Q: What does PBEsol give for K2Ag2Cd2Se3S in P1?
A: The hole mass (harmonic mean over directions) is 0.822 m_e and the highest zone-centre vibration of the computed cell is 325.8 cm⁻¹.

Q: What does r2SCAN give for NaK2Rb2F5 in C2/m (remark: doubtful)?
A: The hole mass (harmonic mean over directions) is 3.206 m_e.